Simulation summary

Hf on Al's site next to Ti on Al's site in wurtzite AlN (P63mc) was studied in DFT (r2SCAN), where its lowest energy found at a separation of 4.37 Å relative to the nearest-neighbor pair (charge state +2) equals -0.13 eV.

N incorporated on the O sublattice next to F incorporated on the O sublattice in monoclinic ZrO<sub>2</sub> (P2<sub>1</sub>/c) was studied in DFT (r2SCAN), where its lowest energy found at a separation of 4.75 Å relative to the nearest-neighbor pair (charge state 0) equals 0.16 eV and its lowest energy found at a separation of 4.85 Å relative to the nearest-neighbor pair (charge state 0) equals 0.18 eV.

Within DFT (r2SCAN), a C antisite on the Si site next to a C antisite on the Si site in 3C-SiC (F-43m) is found to have a lowest energy found at a separation of 4.36 Å relative to the nearest-neighbor pair (charge state 0) of -0.04 eV.

Within DFT (r2SCAN), Sn incorporated on the Ga sublattice next to Cl incorporated on the O sublattice in monoclinic Ga<sub>2</sub>O<sub>3</sub> is found to have a lowest energy found at a separation of 3.53 Å relative to the nearest-neighbor pair (charge state +2) of -0.54 eV, a lowest energy found at a separation of 3.65 Å relative to the nearest-neighbor pair (charge state +2) of -0.60 eV and a lowest energy found at a separation of 4.4 Å relative to the nearest-neighbor pair (charge state +2) of -0.45 eV.

Zn incorporated on the Ga sublattice next to Ca incorporated on the Ga sublattice in Ga1 N1 was studied in DFT (r2SCAN), where its lowest energy found at a separation of 4.5 Å relative to the nearest-neighbor pair (charge state -2) equals -0.20 eV.

Within DFT (r2SCAN), Zr incorporated on the Hf sublattice next to Ti incorporated on the Hf sublattice in monoclinic HfO<sub>2</sub> (P2<sub>1</sub>/c) is found to have a lowest energy found at a separation of 4.54 Å relative to the nearest-neighbor pair (charge state 0) of 0.01 eV.

Within DFT (r2SCAN), Ti incorporated on the Al sublattice next to Mg incorporated on the Al sublattice in alpha-Al<sub>2</sub>O<sub>3</sub> (R-3c) is found to have a lowest energy found at a separation of 3.85 Å relative to the nearest-neighbor pair (charge state 0) of 0.19 eV.